When Mn6S4SeTe (Cm) (+1% [001] uniaxial strain) is calculated with r²SCAN (remark: not the ground state), the highest spin moment of any atom is 4.529 μ_B.